Computed values

r2SCAN on r2SCAN+rVV10 geometries predicts that a surface Cu atom (bonded to 9 Cu, and to Ru of the adsorbate; 0.1 Å above the adsorbate-free surface's top heavy atom; one of 3 alike) beside the adsorbed product of the step RuCp2 → Ru(C5H5)* + C5H5* on adsorbate-free Cu(111) (surface coverage 1.14 nm⁻²) (remark: the product may have lower forms) has a Bader charge of Cu (ground state) of -0.03 e, a Bader charge of Cu (with the core hole, counting its charge) of 0.47 e and a range of the initial-state Cu 2p3/2 shifts over the like atoms (highest less lowest) of 0.33 eV.

LC-ωPBE-D3(BJ)/SMD//B3LYP-D4 gives HF-mediated Si–N bond breaking with H3O⁺ participation in the Si(NHSiH3)2F-NHSiH3 cluster model of SiN_x in aqueous media (associative reaction path, 1 M etchant as a preformed complex, 3 added explicit waters) (remark: this method missed its lab check) a Gibbs energy of the third transition state relative to the separated reactants (Si-O forms, 25 °C) of -12.5 kJ/mol, a Gibbs energy of the fourth intermediate relative to the separated reactants (adduct, 25 °C) of -52.9 kJ/mol, a Gibbs energy of the fifth intermediate relative to the separated reactants (adduct, 25 °C) of -38.0 kJ/mol, a Gibbs energy of the fifth transition state relative to the separated reactants (2 H transfers, 25 °C) of -29.8 kJ/mol, a Gibbs energy of the sixth intermediate relative to the separated reactants (adduct, 25 °C) of -79.9 kJ/mol and a Gibbs energy of the sixth transition state relative to the separated reactants (Si-N breaks, 25 °C) of -36.1 kJ/mol.

PBEsol ΔSCF on r2SCAN+rVV10 geometries gives an N atom (bonded to 2 C, and to Al and Ru of the surface) of intact adsorbed pyridine on bare RuAl(110) (coverage 1.00 per nm²) (remark: its lab check passed, but had no case like this) a core-level N 1s binding energy (from the Fermi level, calibrated to one measured line) of 398.57 eV.

harmonic transition-state theory on optB88-vdW//rev-vdW-DF2 predicts that CoI2* → CoI* + I* on the Si-terminated CoSi2(111) surface (remark: the same calculation in rev-vdW-DF2 missed its lab check on barriers) has a log10 of the forward rate constant in s⁻¹ (200 °C) of 9.0, a log10 of the forward rate constant in s⁻¹ (300 °C) of 9.6, a log10 of the forward rate constant in s⁻¹ (400 °C) of 10.0 and a log10 of the backward rate constant in s⁻¹ (300 °C, per site at unit coverages) of 9.0.

DFT (PBEsol) gives the band of the rock of CH3 bonded to Si (mixed with the antisymmetric Si-C stretch of CH3 bonded to Si; motion of the slab's own bonds; the 3rd highest in wavenumber of 3 such; 3 modes per cell) at the reacting site after the step O-H* + SiMe3Cl → O-SiMe3* + HCl on amorphous SiO2 with 4.1 OH per nm² (1.5 nm² cell) (remark: not checked against measurements; one small patch, and a learned potential made the glass; the product may have lower forms; less sure, as it couples to atoms that were held) an infrared intensity (per cell, field normal to the surface) of 42 km/mol.

ωB97M-V//ωB97X-D3(BJ) predicts that gaseous (CH3)3CNHC(CH2)NC(CH3)3 (remark: not checked against measurements) has an adiabatic ionization energy (the cation is rearranged) of 5.74 eV.

DFT (PBEsol) predicts that polar orthorhombic Hf0.5Zr0.5O2 (space group 29) with a cation-site Ge fraction of 3.12% (zero stress, single Zr16Hf15GeO64 SQS, lowest-energy unconstrained switching path found, 32 f.u. reversed) (remark: not checked against measurements) has a switching barrier of 33.0 meV per formula unit.

scalar-relativistic r2SCAN gives a two-atom system of uncharged Zn and Lu in free space (b = 0 trajectory on the lowest electronic state found, as a function of relative translational energy) (remark: not checked against measurements) a distance of closest approach (at 1 eV) of 2.217 Å, a distance of closest approach (at 3 eV) of 1.968 Å, a distance of closest approach (at 10 eV) of 1.649 Å, a distance of closest approach (at 30 eV) of 1.370 Å, a distance of closest approach (at 100 eV) of 1.094 Å and a distance of closest approach (at 300 eV) of 0.863 Å.

PBE0-D3(BJ)/SMD//B3LYP-D4 with no outer waters gives the aqueous conversion of [Sc(NH3)(H2O)7]³⁺ (square antiprismatic, singlet) to [Sc(NH3)(H2O)5]³⁺ (octahedral, singlet) (balanced by liquid water) (remark: not checked against measurements) a standard Gibbs energy change at 25 °C of -17.0 kJ/mol.

r2SCAN meta-GGA gives the C_i defect in monoclinic ScAl7N8 (Cm, no. 8) (ordered alloy) (remark: the spin is unsure; a lower state may be missing) a unpaired electrons (charge +4) of 0.0, a unpaired electrons (charge +3) of 1, a unpaired electrons (charge +2) of 0.0, a unpaired electrons (charge +1) of 1, a unpaired electrons (charge 0) of 2 and a unpaired electrons (charge -1) of 1.

a mean-field microkinetic model on RPBE//rev-vdW-DF2 (worse than guessing on published processes) gives thermal ALD of Mo on Mo(110) from Mo((CH3)3CN)2Cl2, then O2, then CH3OH (doses: 10 Pa for 2 s then 100 Pa for 10 s then 100 Pa for 10 s, with 5 s purges) (remark: this model missed its lab check; the model has no sink for the precursor's carbon, so any that stays limits growth; saturation is unsure, as dense layers rebuild the surface; no growth of Mo, with solid C favoured; that may be false, as this functional puts deposition too far uphill) a net Mo growth per cycle (100 °C) of 0.00 atoms/nm² and a net Mo growth per cycle (200 °C) of 0.00 atoms/nm².

r2SCAN+rVV10 gives initially bare wurtzite ZnO(10-10), after replacing 3.0 O per nm² by 2 F each (1.34 nm² cell) a mean Bader charge (added F bonded to 3 Zn) of -0.78 e and a mean F-Zn bond length (added F bonded to 3 Zn) of 2.034 Å.

r2SCAN meta-GGA predicts that an In atom (neighbours O at 2.06, 2.09, 2.10, 2.10 and 2.32 Å; nearest metal Zn at 2.85 Å; 2.62 Å from the defect) at interstitial H (charge 0; as H on metal; nearest metals Zn at 2.2 Å, In at 2.5 Å, In at 2.6 Å, In at 2.9 Å and Zn at 3.0 Å) in amorphous In-Zn oxide (In:Zn = 1:2) (remark: a learned potential made the glass; the structure isn't a minimum in HSE06; this form is never the stable one in HSE06) has a net s spin on the atom (in its PAW sphere) of -0.003 electrons, a net p spin on the atom (in its PAW sphere) of -0.003 electrons and a net d spin on the atom (in its PAW sphere) of 0.001 electrons.

ωB97M-V//ωB97X-D3(BJ) gives the gas-phase dissociation SiF(NMe2)2 → Si(NMe2)2 + F (remark: not checked against measurements) a bond dissociation energy at 0 K of 4.53 eV.

transition-state theory on PBE0-D3(BJ) predicts that the gas-phase reaction GaCl2(NEtMe) → GaCl2(NHMe) + C2H4 (remark: not checked against measurements) has a log10 of the high-pressure rate constant in s⁻¹ (200 °C) of -19.0, a log10 of the high-pressure rate constant in s⁻¹ (300 °C) of -13.4 and a log10 of the high-pressure rate constant in s⁻¹ (400 °C) of -9.4.

HSE06 hybrid DFT gives the S_O defect in monoclinic hafnium dioxide (P21/c, no. 14) (3-fold Hf-coordinated O site, mean distance 2.08 Å, total magnetic moment 0 μB for q = +6 and 1 μB for q = +5, metastable configuration for q = +5) (remark: it has rearranged away from the named sites; the same atoms are lower as another defect; one charge is never the lowest (negative U); an unsure charge correction; such values missed their lab check) a relaxation energy (charge +6, from the geometry of charge +5) of 2.74 eV, a Huang Rhys factor (charge +6, from the geometry of charge +5) of 44, an effective phonon energy (charge +6, along the +6/+5 configuration coordinate) of 60 meV, a relaxation energy (charge +5, from the geometry of charge +6) of 1.59 eV, a Huang Rhys factor (charge +5, from the geometry of charge +6) of 46 and an effective phonon energy (charge +5, along the +6/+5 configuration coordinate) of 30 meV.

HSE06 on r2SCAN geometries gives an O atom (bonded to 2 In and 1 Ga; 3.02 Å from the defect) at an O vacancy holding one H (charge -1; as H on metal; the missing O was bonded to 2 Ga and 1 Zn; nearest metals Ga at 1.6 Å, Zn at 1.6 Å, Ga at 1.9 Å, Zn at 3.6 Å and Ga at 3.8 Å) in amorphous InGaZnO4 (a-InGaZnO4) (remark: such values missed their lab check; a learned potential made the glass; metals trap two of the electrons, and in HSE06 such forms are almost never as stable as charge +1; includes a lasting rearrangement of the glass) a quadrupole coupling C_Q of ¹⁷O of 4.59 MHz.

rev-vdW-DF2 predicts that the reaction Ru(PhEt)* → Ru* + PhEt* on Ru(10-11) (PhEt: ethylbenzene) (remark: this method missed its lab check; close to its periodic image, so may depend on the cell's size; DFT didn't follow the whole path) has an activation barrier from the adsorbed reactant of 0.99 eV.

HSE06 on r2SCAN+rVV10 geometries predicts that an isolated slab with 6 metal-atom layers built from bulk P21/c ZrO2 in the (010) orientation (1 O per face in a 27 Å² surface unit cell, each replaced with 2 Cl) (remark: not checked against measurements) has a surface energy (mean of both faces, relative to the crystal and free HCl and H2O at 0 K) of 0.99 J/m², an energy relative to the bulk monoclinic (P21/c) phase and free HCl and H2O at 0 K of 275.3 meV per cation, an energy change from the bare film (per O replaced by 2 Cl, taking up HCl and giving off H2O, negative if favorable) of -0.516 eV, a magnitude of the difference between its faces' vacuum levels of 0.00 eV and a change in ionisation energy from the bare film (from the bulk band edge, mean of both faces) of 0.48 eV.

r2SCAN+rVV10 gives Si0.5Ge0.5(100), with OH on each dimer's Si and H on its Ge, on alternate sides of the row, after replacing 0.8 OH per nm² by F (1.23 nm² slab cell) (remark: one random arrangement of the alloy; this method missed its lab check on level shifts) a shift of the vacuum level from the unmodified surface (against the potential deep in the slab) of 0.22 eV.

r2SCAN meta-GGA predicts that wurtzite GaN with 16.7% Y on the cation sublattice ((0001) film, -3% epitaxial strain, one Ga40Y8N48 SQS supercell, single-domain state) (remark: the same calculation in r2SCAN+rVV10 missed its lab check) has a piezoelectric constant d33,f of a clamped film (along its normal) of 1.84 pm/V.

RPBE//rev-vdW-DF2 predicts that orthorhombic TaBr5 (tantalum(V) bromide) (Pnma, no. 62) (remark: not checked against measurements) has an energy of formation (from solid Ta and Br₂ gas) of -0.92 eV per atom.

ωB97M-V//ωB97X-D3(BJ) predicts that gaseous SiCl3(NSi2H6) (name: trichloro(disilylamino)silane) has a change in the cation's energy on relaxing from the neutral's geometry of -0.62 eV.

r2SCAN+rVV10 predicts that rs-Al0.75Sc0.25N doped with 18.8 cat.% Mg and compensated by V_N on 6.25% of the N sites (fully relaxed Al27Sc12Mg9N45 supercell, one special quasi-random structure) has an effective coordination number of N of 5.5 and a mean bond length of N of 2.081 Å.

ωB97M-V/SMD//B3LYP-D4 predicts that In–O bond cleavage in InF2(H2O)-OIn(OH)2(H2O) (a cluster model of In2O3) by F⁻ in aqueous solution (with 3 extra explicit water molecules and 1 M etchant, route where the new group first attaches to the metal) (remark: this method missed its lab check; the metal has fewer neighbors than in many solids, so may react far more easily than its film; the metal may hold too few waters; ωB97M-V's barriers on metals are below measured ones; forms with a further bridge, which can be much lower, were left out) has a gas-phase electronic part of the Gibbs energy barrier at 25 °C of 25.8 kJ/mol, a continuum solvation part of the Gibbs energy barrier at 25 °C of 23.6 kJ/mol, a zero-point part of the Gibbs energy barrier at 25 °C of 1.4 kJ/mol, a thermal enthalpy part of the Gibbs energy barrier at 25 °C of -2.4 kJ/mol and an entropic (-TΔS) part of the Gibbs energy barrier at 25 °C of 4.9 kJ/mol.

harmonic transition-state theory on optB88-vdW//rev-vdW-DF2 gives the decomposition of adsorbed Mo(NH3)(CO)2 to adsorbed Mo(NH3)(CO) and CO over the Mo/N-terminated (001) surface of β-Mo2N (remark: the same calculation in rev-vdW-DF2 missed its lab check on barriers; the surface itself rearranges; no saddle, as the path falls straight to the products) a log10 of the forward rate constant in s⁻¹ (200 °C) of 3.5, a log10 of the forward rate constant in s⁻¹ (300 °C) of 5.3 and a log10 of the forward rate constant in s⁻¹ (400 °C) of 6.5.

r2SCAN+rVV10 predicts that polar o-Hf0.5Zr0.5O2 with 3.12% of the cations replaced by Ca and 1.56% of the O sites left vacant as compensation ((001) thin film, in-plane biaxial strain -3%, one Zr16Hf15CaO63 quasirandom supercell, homogeneous ferroelectric switching along the Pbcm path in which O²⁻ penetrates the cation planes) has a volume per cation site (at the transition state) of 32.31 Å³ and a calculated band gap (at the transition state) of 3.78 eV.

r2SCAN on r2SCAN+rVV10 geometries gives a surface O atom (bonded to H and Al, and to Ga of the adsorbate; level with the adsorbate-free surface's top heavy atom) beside intact adsorbed GaMe3 on amorphous Al2O3 with 7.2 OH groups/nm² (surface coverage 0.90 nm⁻²) (remark: one small patch, and a learned potential made the glass; the surface is metastable, as it has a lower form; a bond of the surface opens) a Bader charge of O (ground state) of -1.43 e and a Bader charge of O (with the core hole, counting its charge) of -1.01 e.

ωB97X-D3(BJ) gives the initial complex formed between Nb(CH3)3Cl2 and HCl in the gas phase before protolytic cleavage to Nb(CH3)2Cl3 and CH4 (calculated as a singlet) a Nb-C distance (bond that the reaction breaks) of 2.12 Å, a Nb-C Mayer bond order (bond that the reaction breaks) of 1.15, a H-Cl distance (bond that the reaction breaks) of 1.29 Å, a H-Cl Mayer bond order (bond that the reaction breaks) of 0.94, a Nb-Cl distance (bond that the reaction forms) of 4.03 Å and a Nb-Cl Mayer bond order (bond that the reaction forms) of 0.05.

rev-vdW-DF2 predicts that TiHCpCl2 adsorbed on Al-terminated γ-TiAl(110) has a shortest bond from adsorbate Ti to surface Ti of 2.96 Å, a shortest bond from adsorbate Ti to surface Al of 3.01 Å, a shortest bond from adsorbate Cl to surface Al of 2.28 Å, a shortest bond from adsorbate H to surface Al of 1.91 Å, a shortest bond from adsorbate H to surface Ti of 1.91 Å and a longest Ti-C bond length within the adsorbate of 2.44 Å.

ωB97M-V//ωB97X-D3(BJ) predicts that gas-phase elimination of atomic iodine from CH2ClI⁺ yielding CH2Cl⁺ (remark: not checked against measurements) has a dissociation energy at 0 K of 1.03 eV.

rev-vdW-DF2 predicts that atomic Cl adsorbed on bare NiSi(010), in the setting Pnma, whose b is the shortest axis (coverage of 0.89 nm⁻²) (remark: may include a relaxation of the slab itself; the thin slab distorts; the surface is metastable, as it has a lower form) has a shortest bond from adsorbate Cl to surface Si of 2.11 Å.